Simulation summary

Calculations on an O–Al defect pair (O_C–Al_Si) in 4H-carborundum (4H host, C1-symmetric defect of net charge -1) with PBEsol at r2SCAN's lattice (remark: the structure may be metastable in r2SCAN) yield an average distance between the defect O atom and 2 neighboring Si atoms of 1.755 Å.

Calculations on gaseous InMe2(nBu) with PBE0-D3(BJ) yield a molecular dipole moment of 0.28 D, an ε_HOMO of -6.58 eV, a theoretical frontier orbital energy gap of 5.76 eV, a zero-point energy (ZPE) of 502.5 kJ/mol, a molar entropy under standard conditions of pressure, 298 K of 475 J/(mol K) and a harmonic ν̃ of the most intense IR band of 3006 cm-1.

With r2SCAN+rVV10, we obtain for an unsupported 6-cation-layer (011) slab cleaved from ferroelectric o-ZrO₂ (Pca21) (polar axis along c, 3 H₂O adsorbed on each surface and 1 H⁺ transferred from the positive to the negative surface per 38 Å² cell) (remark: not checked against measurements; sensitive to the arrangement of H; the k-mesh can miss a band edge) a depth of the bulk conduction band minimum below the vacuum level of the positive polar face of 2.08 eV and a bulk-referenced electron affinity (negative polarization face) of 1.80 eV.

Calculations on a surface Cu atom (bonded to 9 Cu, and to Ru of the adsorbate; 0.2 Å below the adsorbate-free surface's top heavy atom) beside the adsorbed product of the step RuCp2 → Ru(C5H5)* + C5H5* on bare Cu(111) (coverage 1.14 per nm²) with r2SCAN on r2SCAN+rVV10 geometries (remark: the product may have lower forms) yield an atoms-in-molecules (AIM) charge on Cu in the ground state of -0.15 e and an atoms-in-molecules (AIM) charge on Cu with the core vacancy present and its charge counted of 0.33 e.